amorphous Si3N4 surface with 4.3 NH2 nm⁻² and 4.3 NH nm⁻², reaction N-H* + MoO2Cl2 → N-MoO2Cl* + HCl at a full inhibitor layer of acetic acid (bound by AcOH + NH2* → C2H3O2* + NH3; 4.3 per nm²), surface cell area 1.16 nm² by r2SCAN+rVV10 (remark: one patch of a glass that a learned potential made; the slab has a lower form) -> Bader charge on the reacting N atom in the transition state -1.94 e, Bader charge on the reacting H atom in the transition state 0.43 e, Bader charge on the reacting Mo atom in the transition state 2.50 e, Bader charge on the reacting Cl atom in the transition state -0.58 e